scalar-relativistic Hartree-Fock run on Br–Pt pair (neutral atoms, isolated), lowest-energy electronic solution found, vs. two non-interacting atoms (remark: not checked against measurements; lacks spin-orbit coupling, which matters here) finished: two-body interaction energy at 1.8 Å separation = 3.667 eV, two-body interaction energy at 2 Å separation = -0.008 eV, two-body interaction energy at 2.2 Å separation = -1.386 eV
scalar-relativistic r2SCAN run on Ti–Xe pair (neutral atoms, isolated), lowest-energy electronic solution found, vs. two non-interacting atoms (remark: not checked against measurements; r2SCAN's free Ti atom has a configuration that isn't the lowest in CCSD(T)) finished: two-body interaction energy at 2.8 Å separation = 0.121 eV, two-body interaction energy at 3 Å separation = 0.012 eV
scalar-relativistic LDA run on B–Ba pair (neutral atoms, isolated), lowest-energy electronic solution found, vs. two non-interacting atoms (remark: not checked against measurements) finished: two-body interaction energy at 0.45 Å separation = 809.7 eV, two-body interaction energy at 0.5 Å separation = 607.1 eV, two-body interaction energy at 0.6 Å separation = 351.9 eV, two-body interaction energy at 0.7 Å separation = 214.8 eV, two-body interaction energy at 0.8 Å separation = 138.2 eV, two-body interaction energy at 0.9 Å separation = 91.61 eV
scalar-relativistic CCSD(T) run on Cd–Te pair (neutral atoms, isolated), lowest-energy electronic solution found, vs. two non-interacting atoms (remark: not checked against measurements) finished: two-body interaction energy at 0.7 Å separation = 1153.6 eV, two-body interaction energy at 1 Å separation = 288.7 eV, two-body interaction energy at 1.1 Å separation = 182.9 eV, two-body interaction energy at 1.2 Å separation = 116.4 eV, two-body interaction energy at 1.3 Å separation = 74.75 eV, two-body interaction energy at 1.4 Å separation = 48.38 eV
scalar-relativistic Hartree-Fock run on Se–Pb pair (neutral atoms, isolated), lowest-energy electronic solution found, vs. two non-interacting atoms (remark: not checked against measurements) finished: two-body interaction energy at 0.35 Å separation = 9579.3 eV, two-body interaction energy at 0.4 Å separation = 6625.1 eV, two-body interaction energy at 0.45 Å separation = 4681.4 eV, two-body interaction energy at 0.5 Å separation = 3335.1 eV, two-body interaction energy at 0.6 Å separation = 1791.3 eV, two-body interaction energy at 0.7 Å separation = 1043.6 eV
scalar-relativistic MP2 run on B–I pair (neutral atoms, isolated), lowest-energy electronic solution found, vs. two non-interacting atoms (remark: not checked against measurements) finished: two-body interaction energy at 1.1 Å separation = 38.21 eV, two-body interaction energy at 1.2 Å separation = 23.80 eV, two-body interaction energy at 1.3 Å separation = 13.92 eV, two-body interaction energy at 1.4 Å separation = 7.263 eV, two-body interaction energy at 1.5 Å separation = 2.864 eV, two-body interaction energy at 1.6 Å separation = 0.018 eV
scalar-relativistic MP2 run on Cr–Fe pair (neutral atoms, isolated), lowest-energy electronic solution found, vs. two non-interacting atoms (remark: not checked against measurements) finished: two-body interaction energy at 0.6 Å separation = 535.4 eV, two-body interaction energy at 0.7 Å separation = 283.1 eV, two-body interaction energy at 0.8 Å separation = 157.1 eV, two-body interaction energy at 0.9 Å separation = 87.98 eV, two-body interaction energy at 1.8 Å separation = 1.575 eV, two-body interaction energy at 2 Å separation = 0.308 eV
scalar-relativistic CCSD(T) run on Kr–La pair (neutral atoms, isolated), lowest-energy electronic solution found, vs. two non-interacting atoms (remark: not checked against measurements) finished: two-body interaction energy at 1.6 Å separation = 32.75 eV, two-body interaction energy at 1.8 Å separation = 16.81 eV, two-body interaction energy at 2 Å separation = 8.661 eV, two-body interaction energy at 2.4 Å separation = 2.274 eV, two-body interaction energy at 2.6 Å separation = 1.103 eV, two-body interaction energy at 2.8 Å separation = 0.539 eV
scalar-relativistic r2SCAN run on V–W pair (neutral atoms, isolated), lowest-energy electronic solution found, vs. two non-interacting atoms (remark: not checked against measurements; r2SCAN's free V atom has a configuration that isn't the lowest in CCSD(T); lacks spin-orbit coupling, which matters here) finished: two-body interaction energy at 1.6 Å separation = 0.446 eV, two-body interaction energy at 1.8 Å separation = -2.222 eV, two-body interaction energy at 2 Å separation = -2.597 eV
scalar-relativistic Hartree-Fock run on As–Pd pair (neutral atoms, isolated), lowest-energy electronic solution found, vs. two non-interacting atoms (remark: not checked against measurements) finished: two-body interaction energy at 0.3 Å separation = 9400.3 eV, two-body interaction energy at 0.35 Å separation = 6277.9 eV, two-body interaction energy at 0.4 Å separation = 4401.9 eV, two-body interaction energy at 0.45 Å separation = 3171.7 eV, two-body interaction energy at 0.5 Å separation = 2253.8 eV, two-body interaction energy at 0.6 Å separation = 1209.1 eV
scalar-relativistic CCSD(T) run on B–Al pair (neutral atoms, isolated), lowest-energy electronic solution found, vs. two non-interacting atoms (remark: not checked against measurements) finished: two-body interaction energy at 0.07 Å separation = 8519.2 eV, two-body interaction energy at 0.1 Å separation = 5078.3 eV, two-body interaction energy at 0.125 Å separation = 3568.2 eV, two-body interaction energy at 0.15 Å separation = 2629.7 eV, two-body interaction energy at 0.2 Å separation = 1591.1 eV, two-body interaction energy at 0.25 Å separation = 1069.2 eV
scalar-relativistic ωB97M-V run on B–Mg pair (neutral atoms, isolated), lowest-energy electronic solution found, vs. two non-interacting atoms (remark: not checked against measurements) finished: two-body interaction energy at 0.7 Å separation = 70.36 eV, two-body interaction energy at 0.8 Å separation = 46.29 eV, two-body interaction energy at 0.9 Å separation = 32.20 eV, two-body interaction energy at 1 Å separation = 23.29 eV, two-body interaction energy at 1.1 Å separation = 17.10 eV, two-body interaction energy at 1.2 Å separation = 12.47 eV
scalar-relativistic ωB97M-V run on an isolated pair of neutral Si and Mo atoms, lowest electronic state found, relative to the separate atoms (remark: not checked against measurements) finished: two-body interaction energy at 0.5 Å separation = 1129.0 eV, two-body interaction energy at 0.6 Å separation = 638.0 eV, two-body interaction energy at 0.7 Å separation = 391.8 eV, two-body interaction energy at 0.8 Å separation = 251.6 eV, two-body interaction energy at 0.9 Å separation = 162.7 eV, two-body interaction energy at 1 Å separation = 104.2 eV
scalar-relativistic CCSD(T) run on an isolated pair of neutral Fe and Ga atoms, lowest electronic state found, relative to the separate atoms (remark: not checked against measurements) finished: two-body interaction energy at 1 Å separation = 94.40 eV, two-body interaction energy at 1.2 Å separation = 37.79 eV, two-body interaction energy at 1.3 Å separation = 23.97 eV, two-body interaction energy at 1.4 Å separation = 15.23 eV, two-body interaction energy at 1.5 Å separation = 9.649 eV, two-body interaction energy at 1.8 Å separation = 1.879 eV
scalar-relativistic PBE0 run on an isolated pair of neutral Fe and Pd atoms, lowest electronic state found, relative to the separate atoms (remark: not checked against measurements) finished: two-body interaction energy at 0.3 Å separation = 7708.7 eV, two-body interaction energy at 0.35 Å separation = 5178.4 eV, two-body interaction energy at 0.4 Å separation = 3598.2 eV, two-body interaction energy at 0.45 Å separation = 2575.5 eV, two-body interaction energy at 0.5 Å separation = 1895.2 eV, two-body interaction energy at 0.6 Å separation = 1016.4 eV
scalar-relativistic CCSD(T) run on B–Ta pair (neutral atoms, isolated), lowest-energy electronic solution found, vs. two non-interacting atoms (remark: not checked against measurements; lacks spin-orbit coupling, which matters here) finished: two-body interaction energy at 1.5 Å separation = 0.970 eV, two-body interaction energy at 1.6 Å separation = -0.765 eV, two-body interaction energy at 1.8 Å separation = -2.226 eV